[GGA-PBEsol] hexagonal TiMoRu6 [P-6m2, no. 187], (11-20) in-plane biaxial strain of +1.6%: (11-20) out-of-plane strain = -1.490 %
[GGA-PBEsol] layered LiNbO2, (11-20) in-plane biaxial strain of +0.5%: (11-20) out-of-plane strain = -0.185 %
[GGA-PBE] trigonal YAl5N6 [P3m1, no. 156], (11-20) in-plane biaxial strain of +1.5%: (11-20) out-of-plane strain = -0.877 %
[GGA-PBE] hexagonal ZrNiAl [P-62m, no. 189], (11-20) in-plane biaxial strain of +1%: (11-20) out-of-plane strain = -0.949 %
[r2SCAN+D3(BJ)] hexagonal GaB5N6 [P-62m, no. 189], (11-20) in-plane biaxial strain of -0.8%: (11-20) out-of-plane strain = 0.249 %
[GGA-PBE] trigonal CuGaSSe [P3m1, no. 156], (11-20) in-plane biaxial strain of -0.5%: (11-20) out-of-plane strain = 0.539 %
[GGA-PBE] trigonal ordered Mg0.25Cd0.5Zn0.25O [P3m1, no. 156], (11-20) in-plane biaxial strain of -1%: (11-20) out-of-plane strain = 1.227 %
[GGA-PBE] alpha-GaAsO4, (11-20) in-plane biaxial strain of +3%: (11-20) out-of-plane strain = -2.235 %